Simulation summary

Formula	Space group	Theory	Formation energy [eV per atom]	experiment
NpCs3O2Cl4	C2/c, #15	r²SCAN+U	-2.5	NpCs3O2Cl4 (phase not stated): formation enthalpy = -2449.1 kJ/mol (298.15 K)
Ce2GeTaN5	Cmc21, #36	DFT (r2SCAN)	-1.2	-
PdV3S6	P-1	DFT (r2SCAN)	-1.0	-
Ba5O14P3	P63/m, #176	DFT (r2SCAN)	-2.9	-